Simulation summary

compound  space group  case  theory  remark  result
one Nb atom on free-standing pristine monolayer 1T-TiS2  -  at its deepest site  r2SCAN+rVV10  a lower state that displaces an atom of the sheet isn't counted  d$_{⊥}$ from the sheet mid-plane 1.24 Å; QTAIM charge of Nb 1.57 e; Hirshfeld-partitioned spin magnetization on Nb 0.16 μB; total magnetization 3 μB; minimum Nb–S distance 2.31 Å; minimum Nb–Ti distance 2.68 Å
BaGa$_{4}$  I4/mmm  geometry optimized at the r²SCAN level  r2SCAN + spin-orbit coupling  -  mean Fermi velocity v$_{F}$ 8.98 ×10⁵ m/s
an isolated pair of neutral Mg and Tl atoms  -  lowest electronic state found, relative to the separate atoms  scalar-relativistic CCSD(T)  not checked against measurements; lacks spin-orbit coupling, which matters here  energy relative to the separated atoms at R = 1.5 Å 17.53 eV; energy relative to the separated atoms at R = 1.6 Å 12.38 eV; energy relative to the separated atoms at R = 1.8 Å 6.242 eV; energy relative to the separated atoms at R = 2 Å 2.969 eV; energy relative to the separated atoms at R = 2.2 Å 1.270 eV; energy relative to the separated atoms at R = 2.4 Å 0.392 eV
NbS3-HP  P21/m  r2SCAN structure, axes b < a < c  r2SCAN + spin-orbit coupling + Boltzmann transport with a constant relaxation time  the same calculation in r2SCAN missed its lab check on Hall coefficients for a constant mean free path; without dispersion, so weakly bound layers or chains may lie too far apart; a component's sign depends on the scattering that is assumed; so anisotropic that a polycrystal's value can lie far from the mean; numerically unsure, as it hardly conducts in one direction  direction-averaged ordinary low-field Hall coefficient R$_{H}$ at 295 K (negative for electrons) -29.9 ×10⁻¹⁰ m³/C
gas-phase dissociation RhCp(C2Me2)(CO)⁺ → RhCp(CO)⁺ + MeC≡CMe  -  C2Me2: 2-butyne  ωB97M-V//ωB97X-D3(BJ)  not checked against measurements  dissociation energy at 0 K 1.82 eV
α-quartz SiO$_{2}$  -  Li$_\text{i}$–B$_\text{Si}$ pair, charge 0, atom: O with 1 B at 1.52 Å, 1 Si at 1.61 Å and 1 Li at 1.87 Å, 1.5 Å from the defect  r²SCAN  -  ground-state Bader charge of O -1.61 e; O Bader charge variation ΔQ with respect to the perfect lattice 0.01 e
amorphous Ga2O3  -  Ga atom (bonded to 5 O; 2.41 Å from the defect) at interstitial H (charge -1; as a hydroxyl; nearest metals Ga at 2.4 Å, Ga at 2.4 Å, Ga at 2.8 Å, Ga at 3.0 Å and Ga at 3.3 Å)  r²SCAN  not checked against measurements; a learned potential made the glass; metals trap two of the electrons, and in HSE06 such forms are almost never as stable as charge +1; includes a lasting rearrangement of the glass; without the cell's charged background, about 0.2 eV higher per unit of positive charge; with the core hole its sign may differ  Ga 1s BE shift (initial state only) vs. mean Ga BE of the defect-free film 0.05 eV; defect-induced initial-state shift in the Ga 1s binding energy of the same atom -0.21 eV
InP (F-43m) with C on 6.25% of the P sites (1.2×10²¹ cm⁻³)  -  periodic array of neutral dopants, at the undoped r2SCAN+rVV10 lattice, no spin-orbit coupling  TASK on r2SCAN geometries  the same calculation in HSE06 missed its lab check  calculated Δ(E$_{C}$ − E$_{V}$) of the pristine host with the same density p of jellium-compensated holes 0.030 eV; increase in the optical gap ΔE$_{g}$,opt (undoped host, equal hole density in jellium) 0.529 eV; optical effective mass of the undoped host with the same number of holes in a jellium background 0.526 m0; unscreened free-carrier plasma energy of the dopant-free host under p-type jellium doping to the same carrier concentration 1.79 eV
the reaction CHCHCHCHC* + O* → CHCHCCHC* + OH* on Co(0001)  -  -  harmonic transition-state theory on RPBE//rev-vdW-DF2  -  log10 of the site-normalized forward rate constant in s⁻¹ at unit coverages, 200 °C -0.7; log10 of the site-normalized forward rate constant in s⁻¹ at unit coverages, 300 °C 1.7; log10 of the site-normalized forward rate constant in s⁻¹ at unit coverages, 400 °C 3.4; log10(k$_{rev}$/s⁻¹) at 300 °C, per site at unit coverages 5.2
amorphous InGaO_x (In/Ga = 2/1)  -  O atom (bonded to 1 In and 2 Ga at 1.89 to 2.18 Å), defect-free, melt-quenched sample 1  LAK on r2SCAN geometries  such values missed their lab check; a learned potential made the glass  nuclear quadrupole coupling constant C_Q of ¹⁷O 5.47 MHz
a-InGaZnO (In:Ga:Zn = 1:3:2)  -  In atom (bonded to 6 O at 2.05 to 2.46 Å), defect-free, melt-quenched sample 7  r2SCAN with semicore states  such values missed their lab check, which had only other elements; a learned potential made the glass; the sign means little, as η is near 1  C_Q(¹¹⁵In) 315 MHz
bare Ru(0001)  -  reaction MoCl5 → MoCl5* (between the inhibitors) at a full inhibitor layer of acetylacetone (enol) (bound by Hacac → C5H7O2* + ½ H2; 2.5 per nm²), 1.57 nm² cell  optB88-vdW//r2SCAN+rVV10  not checked against measurements; the adsorbed precursor is ionized, so this holds only at about one per cell; the inhibitors move aside, over an unknown barrier; the top may be a constrained point on the way into the layer  reaction barrier from the adsorbed state 0.73 eV
4H-SiC  P63mc  interstitial Si, net spin 1 μB at charge +3 and 0 μB at charge +2  r²SCAN  one charge is never the lowest (negative U); such barriers missed their lab check, and real ones can be far lower  non-radiative electron-capture barrier by Marcus theory, starting from charge state +3 2.21 eV; classical hole capture barrier at charge +2 from the configuration coordinate diagram 0.02 eV; hole capture barrier from Marcus theory (initial charge state +2) 0.02 eV
substitutional Ni on Si sites at the (101) twin boundary of MnP-type NiSi  -  antisite areal density 1/1.01 nm⁻²  r²SCAN  not checked against measurements; the antisite atom relaxes over 1 Å off that site  minimum segregation energy over all sites, relative to a substitutional site in bulk NiSi (negative if bound) -0.28 eV
amorphous InGaO_x (In/Ga = 1/2)  -  Ga atom (bonded to 5 O; 3.84 Å from the defect) at interstitial H (charge -1; as H on metal; nearest metals In at 1.9 Å, In at 1.9 Å, Ga at 2.7 Å, Ga at 2.8 Å and Ga at 3.3 Å)  r²SCAN  not checked against measurements; a learned potential made the glass; usually not the lowest form at this charge; without the cell's charged background, about 0.2 eV higher per unit of positive charge; with the core hole its sign may differ  Ga 1s BE shift (initial state only) vs. mean Ga BE of the defect-free film -0.31 eV; defect-induced initial-state shift in the Ga 1s binding energy of the same atom -0.07 eV
freestanding (001)-oriented Hf$_{0.5}$Zr$_{0.5}$O$_{2}$ thin film 6 cation layers thick, cut from the ferroelectric orthorhombic Pca2_1 phase  -  [001] polar axis, Hf and Zr on alternating atomic planes, adsorption of 2 H$_{2}$O per face plus transfer of 1 H⁺ from the positive to the negative face in each 26 Å² cell  LDA on r2SCAN+rVV10 geometries  not checked against measurements; sensitive to the arrangement of H  difference in vacuum energy level, positively poled face minus negatively poled face 0.48 eV